{"compound": "2H-tin disulfide", "method": "rev-vdW-DF2", "average volume per atom [Å3/atom]": 23.0}
{"compound": "KPd2O3", "space_group": "R-3m", "system": "Ba substituting for K, 1 in 8", "method": "DFT (r2SCAN)", "lattice parameter a [Å]": 6.159, "unit-cell edge length c [Å]": 18.28, "average distance from the impurity site to the 6 nearest atoms [Å]": 2.692, "lattice volume change on a per-atom basis [%]": 0.501}
{"compound": "Cu3TaSe3S", "space_group": "No. 160", "method": "DFT-PBEsol", "formation enthalpy [eV atom⁻¹]": -0.52}
{"compound": "cubic magnesium germanide", "system": "(111) facet, 7.3 Å slab", "method": "rSCAN", "remark": "doubtful: it includes the strain energy of another functional's geometry", "specific surface energy [J/m2]": 0.63}
{"compound": "chalcopyrite copper indium diselenide", "lab value": "band gap 1.04 eV (chalcopyrite, 300 K)", "method": "HSE03", "computed direct gap Eg,dir [eV]": 0.573}
{"compound": "Hf2Si", "space_group": "I4/mcm", "system": "(100) surface, 12.9 Å film", "method": "DFT (LDA)", "workfunction [eV]": 3.24}
{"compound": "Li2Si", "space_group": "R-3m", "system": "Cd substituting for Li (11-fold site), 1 in 16", "method": "PW91", "D(E) averaged from about 0.4 eV below to about 0.4 eV above EF [states/eV per atom]": 0.199}
{"compound": "AuSb2", "space_group": "Pa-3", "method": "SCAN", "D(E) averaged from about 0.4 eV below to about 0.4 eV above EF [states/eV per atom]": 0.422}
{"compound": "ordered MgS0.5Te0.5", "space_group": "No. 156", "system": "(11-20) facet, 8.6 Å slab", "method": "DFT (LDA)", "ionization energy [eV]": 5.87}
{"compound": "silica", "system": "(110)-oriented film, roughly 11 Å in thickness, outermost O sites occupied by S", "method": "hybrid DFT (HSE06)", "ionization energy [eV]": 7.89}
{"compound": "Ag3Ga", "space_group": "No. 166", "method": "optB86b-vdW", "D(E) averaged from about 0.4 eV below to about 0.4 eV above EF [states/eV per atom]": 0.329}
{"compound": "Sr2HfNbO6", "space_group": "No. 14", "method": "DFT-PBEsol", "formation enthalpy [eV atom⁻¹]": -3.21}
{"compound": "Li2MnN2", "space_group": "P-3m1", "method": "DFT (r2SCAN)", "largest single-site spin moment (m_max) [μ_B]": 2.679}
{"compound": "NiAgCu2", "space_group": "No. 99", "method": "DFT (r2SCAN)", "formation enthalpy [eV atom⁻¹]": 0.14}
{"compound": "ordered In0.4Ga0.4Al0.2As", "space_group": "No. 8", "system": "(010) facet, 8.2 Å slab", "method": "DFT (LDA)", "ionization energy [eV]": 5.22}
{"compound": "ordered Sc0.5In0.5N", "space_group": "No. 10", "method": "DFT-PBEsol", "average volume per atom [Å3/atom]": 11.9}